First-principles data

| Crystal | System | Theory | Remark | Result |
|---|---|---|---|---|
| MgO (halite structure) | (001) epi film fully strained to VN, SG I4/mmm, pc axes a ≤ b | PBEsol on r2SCAN+rVV10 geometries | not checked against measurements | average magnesium Born charge along a 1.94 e; mean Born charge of magnesium in the b direction 1.94 e; average dynamical effective charge of magnesium in the c direction 1.97 e; average oxygen Born charge along a -1.94 e; mean Born charge of oxygen in the b direction -1.94 e; average dynamical effective charge of oxygen in the c direction -1.97 e |
| NaCl-type MgO with 1 Be substituted for Mg per 16 formula units | (001) film clamped to the lattice of TiN, space group Cm, pseudocubic axes a ≤ b | PBEsol on r2SCAN+rVV10 geometries | not checked against measurements | average magnesium Born charge along a 1.97 e; mean Born charge of magnesium in the b direction 1.97 e; average dynamical effective charge of magnesium in the c direction 1.96 e; average beryllium Born charge along a 2.00 e; mean Born charge of beryllium in the b direction 2.00 e; average dynamical effective charge of beryllium in the c direction 2.05 e |